First-principles data

Task: estimate the HSE06 result for Na substituting for La in LaCuO3 [R-3c] (1 in 8).
Answer: substitution energy 7.81 eV

Task: estimate the r2SCAN+D3(BJ)+SOC result for a substitutional La impurity at the Sr site in SrAgCu2Sb2 [P-3m1, trigonal] (1/4 substitution) (remark: doubtful: it includes the strain energy of another functional's geometry).
Answer: substitution energy -0.73 eV

Q: What does PBEsol give for a substitutional Fe impurity at the vanadium site in A-site-ordered perovskite CaMn3V4O12 (1/8 substitution)?
A: The substitution energy is 3.27 eV.

Q: What does HSE06 give for Pb substituting for Si (site 3 of 3) in Mg9Si5 [P63/m] (1 in 10) (remark: doubtful: it includes the strain energy of another functional's geometry)?
A: The substitution energy is 0.22 eV.

Q: What does r2SCAN give for a substitutional I impurity at the S site (site 1 of 6) in ordered ZnS0.75Se0.25 [Cm, monoclinic] (1/12 substitution)?
A: The substitution energy is 2.75 eV.

Task: estimate the HSE06 result for a substitutional As impurity at the Al site in A15 V3Al (1/8 substitution) (remark: doubtful: the cells may be in different spin or electronic states, so their differences needn't come from the stated change).
Answer: substitution energy -1.76 eV

Task: estimate the PBEsol result for a substitutional I impurity at the S site in ordered HgS0.4Te0.6 [I-4m2, tetragonal] (1/10 substitution) (remark: doubtful: it relaxed to a cell whose proportions differ from the given one's by over 8%).
Answer: substitution energy -0.37 eV

Q: What does r2SCAN+rVV10+SOC give for a substitutional In impurity at the Cd site (next to 2 S and 2 Se) in ordered CdS0.75Se0.25 [P-4m2, tetragonal] (1/16 substitution)?
A: The substitution energy is 0.87 eV.

Task: estimate the PET-OMat-S+D3(BJ) (machine-learned potential) result for a substitutional Rb impurity at the K site in KTe3O6F [R-3, rhombohedral] (1/4 substitution).
Answer: substitution energy 0.08 eV

Q: What does LDA give for Sc substituting for Bi in Bi4Si3O12 [I-43d] (1 in 8) (remark: doubtful: it includes the strain energy of another functional's geometry)?
A: The substitution energy is -5.11 eV.

Q: What does HSE06 give for a substitutional S impurity at the Br site (3-fold site) in NaIBr3 [P-1, triclinic] (1/18 substitution) (remark: doubtful: it includes the strain energy of another functional's geometry)?
A: The substitution energy is 1.67 eV.

Task: estimate the rVV10 result for a substitutional Te impurity at the Se site (next to 2 Pd and 1 Sn) in PdSnSe4 [C2/m, monoclinic] (1/24 substitution).
Answer: substitution energy 0.14 eV

Q: What does r2SCAN give for Pb substituting for As in lautite (CuAsS) [Pnma] (1 in 16)?
A: The substitution energy is 0.09 eV.

Task: estimate the MACE-MPA-0 (machine-learned potential) result for a substitutional O impurity at the S site (site 3 of 3) in Cu2SiS3 [Fdd2, orthorhombic] (1/12 substitution).
Answer: substitution energy -2.38 eV

Task: estimate the LDA result for a substitutional Na impurity at the Li site (site 2 of 2) in Li2LaYTe4 [P2/m, monoclinic] (1/8 substitution) (remark: doubtful: it includes the strain energy of another functional's geometry).
Answer: substitution energy 0.14 eV

Task: estimate the PBEsol result for a substitutional Pb impurity at the W site (site 2 of 2) in monoclinic tungstia [P21/c, monoclinic] (1/8 substitution) (remark: doubtful).
Answer: substitution energy 9.61 eV

Q: What does PBEsol give for a substitutional Sr impurity at the Eu site in EuPtGe [P213, cubic] (1/8 substitution)?
A: The substitution energy is 0.19 eV.

Task: estimate the PET-OMat-S (machine-learned potential) result for a substitutional Ga impurity at the Hg site in Cd2HgS2Se [Cmc21, orthorhombic] (1/6 substitution).
Answer: substitution energy -0.77 eV

Q: What does MACE-MPA-0+D3(BJ) (machine-learned potential) give for In substituting for Cd in CdF2 [P42/mnm] (1 in 8)?
A: The substitution energy is -0.88 eV.

Task: estimate the PBEsol result for As substituting for Te (4-fold site) in Cr4VTe8 [P-3m1] (1 in 16).
Answer: substitution energy 0.30 eV

Task: estimate the HSE06 result for a substitutional Zn impurity at the Cd site (site 5 of 5) in ordered CdSe0.375Te0.625 [Cm, monoclinic] (1/16 substitution).
Answer: substitution energy -0.04 eV

Q: What does PBEsol give for a substitutional In impurity at the Mg site in MgCo2P2 [I4/mmm, tetragonal] (1/5 substitution)?
A: The substitution energy is 1.86 eV.

Q: What does PET-MAD-S 1.6 (machine-learned potential) give for a substitutional Ti impurity at the Zr site (next to 2 C and 4 N) in Hf3Zr3CN3 [P1, triclinic] (1/9 substitution)?
A: The substitution energy is 0.48 eV.

Q: What does LDA give for I substituting for Te (next to 2 Hg and 2 Mg) in Mg2Cd2HgTe5 [Cm] (1 in 15) (remark: doubtful: it includes the strain energy of another functional's geometry)?
A: The substitution energy is 0.30 eV.

Q: What does r2SCAN+rVV10 give for a substitutional Zr impurity at the Y site (site 2 of 2) in Y4ZnC2Bi [P-6m2, hexagonal] (1/16 substitution)?
A: The substitution energy is -0.62 eV.

Task: estimate the PBEsol result for In substituting for Sn (8-fold site) in Rh5Sn3 [Cmmm] (1 in 12).
Answer: substitution energy 0.45 eV

Task: estimate the r2SCAN-L result for a substitutional Tl impurity at the Al site (11-fold site) in δ-Pd2Al3 (1/27 substitution) (remark: doubtful: it includes the strain energy of another functional's geometry).
Answer: substitution energy 1.69 eV

Task: estimate the PET-OMat-S (machine-learned potential) result for Cu substituting for In in AgInSe2 [R-3m] (1 in 7).
Answer: substitution energy 1.47 eV

Q: What does HSE06 give for a substitutional Al impurity at the Cu site in L11 PtCu [R-3m, rhombohedral] (1/16 substitution) (remark: doubtful: it includes the strain energy of another functional's geometry)?
A: The substitution energy is -1.95 eV.

Task: estimate the PET-OMAD-S (machine-learned potential) result for Ga substituting for Sn in Ca3Pd4Sn2 [C2/m] (1 in 8).
Answer: substitution energy 0.18 eV

Task: estimate the r2SCAN result for Se substituting for O (4-fold site) in Ca5Ir3O12 [P-62m] (1 in 24).
Answer: substitution energy 2.97 eV

Q: What does PBEsol give for a substitutional Se impurity at the S site in RhBiS2 [R-3m, rhombohedral] (1/14 substitution)?
A: The substitution energy is 0.31 eV.